First-principles data

compound & space group & case & theory & calculated band-gap energy [eV] \\
\hline
O5Y2Zr & Cmcm, #63 & - & LC-ωPBE & 8.9 \\
LiYS2 & R-3m & - & r2SCAN meta-GGA & 2.4 \\
CNNb2Ta2 & P3m1, #156 & +2% biaxial strain in the (11-20) plane & DFT (PBEsol) & 0.0 \\
AlCuNi2 & Fm-3m, #225 & - & HSE06 hybrid DFT & 0.0 \\